DFT results

Within r2SCAN+D3(BJ), TaWSe4 in P-3m1 (biaxial ε_∥ = +1%, (0001) plane) is found to have a DOS within ~0.4 eV of E_F of 0.342 states/eV per atom, an E_strain of 2.997 meV per atom and a mean biaxial stress (tension positive) of 2.256 GPa.
Li3LaPBi in P3m1 was studied in DFT (PBE) (remark: doubtful: the gap is so narrow that the bands may be inverted), where its directionally averaged hole effective mass (harmonic mean) equals 0.269 m₀.